Compound & Symmetry & Theory & Result \\
\hline
Ra2PO2N2H & P212121, No. 19 & DFT-HSE06 & computed band-gap energy 4.51 eV \\
rhodium titanium selenide (RhTi4Se8) & P-3m1, No. 164 & DFT-r2SCAN & cell volume per atom 20.6 A^3/atom \\
SnSO4 & Pnma, No. 62 & DFT-HSE06 & computed minimum direct energy gap 5.41 eV \\
Li4HgCdSn2S8 & P-42m, No. 111 & r2SCAN+rVV10 & magnetization M 0.00 μB per atom \\